[r2SCAN] MgHgZnF6 (P-31c): magnitude of e²qQ/h at the Hg site = 5.77 MHz, highest zero-field quadrupole resonance frequency of the Hg nuclei = 2.88 MHz
[r2SCAN] Ba6IrAu2 (Pnnm): magnitude of e²qQ/h at the Au site = 73.9 MHz, highest zero-field quadrupole resonance frequency of the Au nuclei = 36.9 MHz
[r2SCAN] ordered NaHg0.5Cd0.5F4 (P-1): magnitude of e²qQ/h at the Hg site = 96.5 MHz, highest zero-field quadrupole resonance frequency of the Hg nuclei = 52.2 MHz
[r2SCAN] Y3Ru2Hg (P4/mmm): magnitude of e²qQ/h at the Hg site = 60.9 MHz, highest zero-field quadrupole resonance frequency of the Hg nuclei = 30.5 MHz